DFT results

TiWRe intermetallic in Cmcm / r2SCAN meta-GGA / optical absorption per unit volume of a small spherical particle in water between 400 and 700 nm: 9.1 μm²/μm³ / optical absorption per unit volume of a small spherical particle in water between 700 and 1350 nm: 4.2 μm²/μm³
La$_{5}$Cu$_{2}$ intermetallic in C2/c / r2SCAN meta-GGA / volume: 30.5 Å3/atom